Computed values

1. Ba2Mg6Ag3 [P-62m]: DFT-r2SCAN E_f -0.10 eV/atom
2. Hf2Te3 [P21/m]: r²SCAN+rVV10 E_f -0.91 eV/atom
3. CsMn2F6 [Imma]: r²SCAN+U E_f -2.97 eV/atom
4. orthorhombic intermetallic BaPtZn2 [Cmcm, #63]: DFT-r2SCAN E_f -0.60 eV/atom
5. orthorhombic barium copper germanide BaCuGe2 [Cmcm, #63]: DFT-r2SCAN E_f -0.42 eV/atom
6. tetragonal LaZnSbO [P4/nmm, #129]: DFT-r2SCAN E_f -1.95 eV/atom
7. tetragonal lanthanum yttrium telluride La4YTe5 [I4/m, #87]: r²SCAN+rVV10 E_f -1.78 eV/atom
8. tetragonal intermetallic Ti2NiAl [I4/mmm, #139]: DFT-r2SCAN E_f -0.44 eV/atom
9. tetragonal intermetallic Sc5CoRu4 [P4/mmm, #123]: DFT-r2SCAN E_f -0.51 eV/atom
10. orthorhombic intermetallic Y6Cu2Ag [Immm, #71]: DFT-r2SCAN E_f -0.15 eV/atom
11. monoclinic Sc4AsTe2S [P2/m, #10]: DFT-r2SCAN E_f -1.60 eV/atom
12. tetragonal NaSbBr2F4 [P4_2/m, #84]: DFT-r2SCAN E_f -2.07 eV/atom
13. tetragonal intermetallic FeRh5Cu2 [I4/mmm, #139]: DFT-r2SCAN E_f -0.01 eV/atom
14. double perovskite Cs2NaDyCl6: r²SCAN+rVV10 E_f -2.54 eV/atom
15. hexagonal platinum niobium sulfide PtNb4S8 [P6_3/mmc, #194]: DFT-r2SCAN E_f -1.14 eV/atom
16. tetragonal rubidium sodium copper fluoride Rb4NaCu3F12 [I4/mmm, #139]: DFT-r2SCAN E_f -2.50 eV/atom